1. reaction Si2H6* → 2 SiH3* on Rh(111) precovered with 2.5 Me-amd per nm², 1.57 nm² cell, Me-amd: N,N'-dimethylacetamidinate: harmonic transition-state theory on r²SCAN+rVV10//rev-vdW-DF2 (remark: the same calculation in rev-vdW-DF2 missed its lab check on clean surfaces' barriers; it may split as it lands; the path may rise further; only an estimate, as no saddle converged; the slab's lower magnetic state isn't used; further bonds break past the saddle) log10 of the forward rate constant in s⁻¹ at 200 °C 11.5, log10 of the forward rate constant in s⁻¹ at 300 °C 11.6, log10 of the forward rate constant in s⁻¹ at 400 °C 11.6
2. AlHF2(ads) → AlF2(ads) + H(ads) on Al-terminated NiAl(100): harmonic transition-state theory on rev-vdW-DF2 (remark: this method missed its lab check on barriers) log10 of the forward rate constant in s⁻¹ at 200 °C 9.1, log10 of the forward rate constant in s⁻¹ at 300 °C 9.8, log10 of the forward rate constant in s⁻¹ at 400 °C 10.3, log10 of the reverse rate coefficient in s⁻¹ per surface site at 300 °C, for unit coverages of the reacting species 9.2, log10 γ at 300 °C, γ = reaction probability per gas-surface collision 0.0
3. splitting of an adsorbed CHCHCHCHCHCH molecule into 2 CHCHCH adspecies on Ir(100): harmonic transition-state theory on r²SCAN+rVV10//rev-vdW-DF2 (remark: the same calculation in rev-vdW-DF2 missed its lab check on barriers) log10 of the forward rate constant in s⁻¹ at 200 °C -0.2, log10 of the forward rate constant in s⁻¹ at 300 °C 2.2, log10 of the forward rate constant in s⁻¹ at 400 °C 4.0, log10 of the reverse rate coefficient in s⁻¹ per surface site at 300 °C, for unit coverages of the reacting species -2.8
4. SiH2Br2* → SiH2Br* + Br* on the Sc/Si-terminated ScSi(010) surface (lattice constants c < a < b): harmonic transition-state theory on r²SCAN+rVV10//rev-vdW-DF2 (remark: the same calculation in rev-vdW-DF2 missed its lab check on barriers; an adsorbate has partly split; it probably has a faster way to split; no saddle was found on the path) log10 of the forward rate constant in s⁻¹ at 200 °C 13.0, log10 of the forward rate constant in s⁻¹ at 300 °C 13.1, log10 of the forward rate constant in s⁻¹ at 400 °C 13.1